First-principles data

Formula, Symmetry, Method, Absorption threshold for vertical transitions at α = 1 μm⁻¹ [eV], Computed absorption edge offset above Eg [eV], Absorption threshold for vertical transitions at α = 10 μm⁻¹ [eV], Direct contribution to the absorption coefficient at 589 nm [per μm], Ideal solar conversion efficiency of a 0.5 micron thick PV cell without phonon-assisted absorption [%]
BiCaCsO3, P2_1/m, r2SCAN+rVV10 shifted to the HSE06 gap, 3.72, 0.27, 3.80, 0.00, 0.5
Ti6Ca2O11N2, Cm, r2SCAN shifted to the HSE06 gap, 3.75, 0.07, 4.00, 0.00, 0.3
BiI2F, Immm, r2SCAN+rVV10 shifted to the HSE06 gap, 3.15, 0.13, 3.35, 0.00, 2.9
tetrarooseveltite (bismuth arsenate), -, r2SCAN shifted to the HSE06 gap, 4.56, 0.18, 4.82, 0.00, 0.0
Zn6VO16P3, P1, r2SCAN shifted to the HSE06 gap, 5.22, 0.03, 5.44, 0.00, 0.0
C4H14F5N2Sc, Ibam, r2SCAN+rVV10 shifted to the HSE06 gap, 8.87, 0.05, 9.13, 0.00, 0.0
BaZn3V2O10H2, R-3m, r2SCAN shifted to the HSE06 gap, 4.84, 0.18, 5.16, 0.00, 0.0
PdB2O4, I-42d, r2SCAN shifted to the HSE06 gap, 3.36, 0.44, 3.93, 0.00, 2.0
PtNaPS4, I4/mcm, r2SCAN shifted to the HSE06 gap, 3.43, 0.82, 3.55, 0.00, 1.3
C15H15FN4O2S2, P-1, r2SCAN+rVV10 shifted to the HSE06 gap, 3.75, 0.04, 4.24, 0.00, 0.3
Cs2CN2, Immm, r2SCAN+rVV10 shifted to the HSE06 gap, 4.18, 0.77, 4.45, 0.00, 0.1
C3H10Mn2N2Se2, Cmc2_1, r2SCAN+rVV10 shifted to the HSE06 gap, 4.11, 0.12, 4.41, 0.00, 0.0